Calculated properties

With DFT (r2SCAN), we obtain for a neutral Ca vacancy (site 3 of 3) in Ca5Mg in P4/mmm (24-atom cell) a mean outward shift of the defect site's first shell of neighbours of -0.033 Å and a largest shift of a host atom of 0.072 Å.

With r2SCAN+SOC, we obtain for a neutral Pt-site vacancy (V_Pt) in Pd3Pt3Ti2 in P63/mmc, hexagonal (supercell size: 48 atoms) a density of states within about 0.4 eV of the Fermi level of 0.365 states/eV per atom.

Calculations on the (100) facet of Bi4Ni in P4/nbm, tetragonal (film 9.7 angstroms in thickness) with DFT (PBEsol) yield a work function of 3.74 eV.

With DFT (r2SCAN), we obtain for the (001) facet of wolframite NbInO4 (film 10.3 angstroms in thickness) an ionization potential of 7.03 eV.

Calculations on Sb-site As (As_Sb) in Ag3K3Sb2 in R-3m, rhombohedral (sublattice concentration 1/8) with hybrid DFT (HSE06) yield a computed widest gap near the Fermi level of 1.793 eV and a computed gap between filled and empty levels of 1.793 eV.

With DFT (r2SCAN), we obtain for W2Nb2CN3 in P3m1, trigonal a lattice constant a of 2.923 Å and a lattice constant c of 22.88 Å.

Calculations on a neutral Al vacancy in Ga2AlPSb2 in I-4m2 (30-atom cell, from the pure elements) with r2SCAN+D3(BJ)-ATM (remark: doubtful: it includes the strain energy of another functional's geometry) yield a formation energy of 2.44 eV.

With DFT (PBEsol), we obtain for Sr2Ca2Mg2P2BiSb in Cm, monoclinic a volume of 28.2 Å³ per atom.